Formula  System  Functional  Remark  B 1s XPS chemical shift vs. B on the Al site (q = 0) [eV]  Initial-state B 1s binding-energy shift with respect to the B_Al defect with charge 0 [eV]  Final-state component of the B 1s CLS (vs. B_Al with q = 0) [eV]
AlN  B-for-Al substitution paired with a Li-for-Al substitution, charge -2, atom: B with 4 N at 1.54 to 1.74 Å, part of the defect  r²SCAN ΔSCF  such values missed their lab check, which had only other elements  -1.22  -1.25  0.03